DD-PBE0 predicts that Al$_{2}$ZnO$_{4}$ spinel has a calculated E$_{g}$ (direct) of 7.365 eV.
HSE06 predicts that Hg3BeSeTe3 in Pmm2 has a calculated E$_{g}$ (direct) of 0.570 eV.
HSE06 predicts that GeSi7 in Amm2 has a calculated E$_{g}$ (direct) of 1.258 eV.
TPSSh predicts that Ca2AuN in R3m has a calculated E$_{g}$ (direct) of 1.171 eV.
HSE06 predicts that alpha-AlAgO$_{2}$ (+0.75% (10$\bar{1}$0) biaxial strain) has a calculated E$_{g}$ (direct) of 4.187 eV.
r2SCAN gives GaAl2BN4 in R3m a calculated E$_{g}$ (direct) of 3.726 eV.
HISS gives InAl4P2N3 in R3m a calculated E$_{g}$ (direct) of 0.494 eV.
HSE06 gives Au$_{2}$KCs$_{3}$P$_{2}$ in Pm, no. 6 a calculated E$_{g}$ (direct) of 1.398 eV and a directional harmonic mean hole mass ⟨1/m$_{h}$*⟩⁻¹ of 1.207 m_e.
mBJ gives Nb$_{2}$Ba$_{2}$O$_{7}$ in C2/m, no. 12 (at 12 gigapascals) a calculated E$_{g}$ (direct) of 4.062 eV.
PBE0+SOC predicts that CdTe in P3m1, no. 156 has a calculated E$_{g}$ (direct) of 1.942 eV. In the lab, CdTe (F-43m) shows a band gap of 1.44 eV (298 K).
r2SCAN gives HfZrN2O in I4mm (+1.5% uniaxial strain along [110]) a calculated E$_{g}$ (direct) of 2.360 eV.
GW (G₀W₀@HSE06) gives Ca2SnGeSe4 in P2/m a calculated E$_{g}$ (direct) of 1.732 eV.
PBEsol+SOC predicts that ZrTiPt2Si2 in P-4m2 (-1.6% biaxial strain in the (100) plane) has a calculated E$_{g}$ (direct) of 0.934 eV.
HSE06 predicts that AgMgCsO$_{2}$ in Cmme, no. 67 has a calculated E$_{g}$ (direct) of 2.543 eV.
HSE06+D3(BJ) gives TlSiS3 in P-31m (+1.5% biaxial strain in the (0001) plane) a calculated E$_{g}$ (direct) of 1.698 eV, an energy relative to the unstrained structure of 4.325 meV atom⁻¹ and a half-trace of the in-plane stress tensor (compression negative) of 2.114 GPa.
LDA gives Zn$_{2}$Mg$_{2}$Se$_{3}$Te in Cm, no. 8 a calculated E$_{g}$ (direct) of 1.214 eV.